Q: What does PBEsol give for tetragonal GaZr2Mg (#123)?
A: The bulk resistivity at room temperature is 28.4 μΩ-cm.

Q: What does HSE06 give for HfSiC2 (R3m)?
A: The calculated minimum direct energy gap is 2.108 eV.